Computed values

compound & functional & remark & result \\
\hline
amorphous Si69Ca31 oxide & r²SCAN with HSE06's shift & a learned potential made the glass & calculated optical band gap (Tauc) 6.402 eV; index of refraction at 633 nm 1.555 \\
a-TaZrSiOx (Ta:Zr:Si = 60:32:8) & r²SCAN with HSE06's shift & a learned potential made the glass & calculated optical band gap (Tauc) 4.854 eV; index of refraction at 633 nm 2.064 \\
amorphous Si91Al9 oxynitride with 81% N & r²SCAN with HSE06's shift & a learned potential made the glass & calculated optical band gap (Tauc) 4.947 eV; index of refraction at 633 nm 1.949 \\
amorphous Ge37Se49Te14 & r²SCAN with HSE06's shift & a learned potential made the glass; this method failed a lab check: Tauc gap, between like materials & calculated optical band gap (Tauc) 0.999 eV \\
a-LaTaHfOx (La:Ta:Hf = 85:9:6) & r²SCAN with HSE06's shift & a learned potential made the glass & calculated optical band gap (Tauc) 4.984 eV; index of refraction at 633 nm 2.080 \\
amorphous Al59Li34Si7 oxide & r²SCAN with HSE06's shift & a learned potential made the glass & calculated optical band gap (Tauc) 5.648 eV; index of refraction at 633 nm 1.603 \\
a-SnZnWOx (Sn:Zn:W = 58:27:15) & r²SCAN with HSE06's shift & a learned potential made the glass & calculated optical band gap (Tauc) 3.067 eV; index of refraction at 633 nm 2.068 \\
a-As–Te–Se (35 at.% As, 30 at.% Te and 35 at.% Se) & r²SCAN with HSE06's shift & a learned potential made the glass; this method failed a lab check: Tauc gap, between like materials & calculated optical band gap (Tauc) 0.985 eV \\
amorphous Hf59Bi14Ba6Te21 oxide & r²SCAN with HSE06's shift & a learned potential made the glass & calculated optical band gap (Tauc) 3.925 eV; index of refraction at 633 nm 2.076 \\
amorphous Al58Y42 oxide & r²SCAN with HSE06's shift & a learned potential made the glass & calculated optical band gap (Tauc) 5.672 eV; index of refraction at 633 nm 1.814 \\
amorphous Sb51Ge11Te38 & r²SCAN with HSE06's shift & a learned potential made the glass; this method failed a lab check: Tauc gap, between like materials & calculated optical band gap (Tauc) 0.253 eV \\
a-AlHfTiOx (Al:Hf:Ti = 51:29:20) & r²SCAN with HSE06's shift & a learned potential made the glass & calculated optical band gap (Tauc) 4.414 eV; index of refraction at 633 nm 1.961 \\
a-Ge–Sb–S (8 at.% Ge, 57 at.% Sb and 35 at.% S) & r²SCAN with HSE06's shift & a learned potential made the glass; this method failed a lab check: Tauc gap, between like materials & calculated optical band gap (Tauc) 0.447 eV \\
amorphous Hf53Si24Al23 oxide & r²SCAN with HSE06's shift & a learned potential made the glass & calculated optical band gap (Tauc) 5.851 eV; index of refraction at 633 nm 1.860 \\
amorphous As45Se38S17 & r²SCAN with HSE06's shift & a learned potential made the glass; this method failed a lab check: Tauc gap, between like materials & calculated optical band gap (Tauc) 1.543 eV \\
a-Ge–Sb–Te–Se (30 at.% Ge, 15 at.% Sb, 18 at.% Te and 37 at.% Se) & r²SCAN with HSE06's shift & a learned potential made the glass; this method failed a lab check: Tauc gap, between like materials & calculated optical band gap (Tauc) 0.904 eV \\
a-Ge–Te–Se (28 at.% Ge, 37 at.% Te and 35 at.% Se) & r²SCAN with HSE06's shift & a learned potential made the glass; this method failed a lab check: Tauc gap, between like materials & calculated optical band gap (Tauc) 0.876 eV \\
a-Zr-Al-O-N (cation ratio Zr:Al = 55:45, N/(N+O) = 0.1) & r²SCAN with HSE06's shift & a learned potential made the glass & calculated optical band gap (Tauc) 4.250 eV; index of refraction at 633 nm 2.084 \\
a-Si-Al-B-O-N (cation ratio Si:Al:B = 55:24:21, N/(N+O) = 0.31) & r²SCAN with HSE06's shift & a learned potential made the glass & calculated optical band gap (Tauc) 5.464 eV; index of refraction at 633 nm 1.664 \\
a-As–Se–S (39 at.% As, 21 at.% Se and 40 at.% S) & r²SCAN with HSE06's shift & a learned potential made the glass; this method failed a lab check: Tauc gap, between like materials & calculated optical band gap (Tauc) 1.953 eV \\
a-HfAlTiOx (Hf:Al:Ti = 67:22:11) & r²SCAN with HSE06's shift & a learned potential made the glass & calculated optical band gap (Tauc) 4.329 eV; index of refraction at 633 nm 2.057 \\
a-Ge–Sb–Te (21 at.% Ge, 18 at.% Sb and 61 at.% Te) & r²SCAN with HSE06's shift & a learned potential made the glass; this method failed a lab check: Tauc gap, between like materials & calculated optical band gap (Tauc) 0.583 eV \\
a-TiLaGeTaOx (Ti:La:Ge:Ta = 50:28:13:9) & r²SCAN with HSE06's shift & a learned potential made the glass & calculated optical band gap (Tauc) 4.367 eV; index of refraction at 633 nm 2.142 \\
a-Sb–Te–S (47 at.% Sb, 29 at.% Te and 24 at.% S) & r²SCAN with HSE06's shift & a learned potential made the glass; this method failed a lab check: Tauc gap, between like materials & calculated optical band gap (Tauc) 0.700 eV \\